Computed values

Calculations on GaAl3Sb4 (space group No. 215) with r2SCAN+rVV10 yield a vibrational free energy (50 K) of 34 meV/atom, a vibrational free energy (100 K) of 29 meV/atom, a vibrational free energy (200 K) of 10 meV/atom, a vibrational free energy (298 K) of -20 meV/atom, a vibrational free energy (600 K) of -154 meV/atom and a vibrational free energy (1000 K) of -391 meV/atom.